Computed values

We ran ωB97M-V/SMD//B3LYP-D4 on the third transition state in the aqueous cleavage of the Si-O bond of Si(NH2)3-OSiH3 (a cluster model of silicon oxynitride) by H3PO4 (3 further explicit waters, etchant at 1 mol/L, associative path; at this point: Si-O breaks) and found that its Si-O Wiberg bond order (bond to the leaving group) is 0.16, its intrinsic atomic orbital charge on the central Si is 1.79 e and its intrinsic atomic orbital charge on the leaving O is -0.89 e.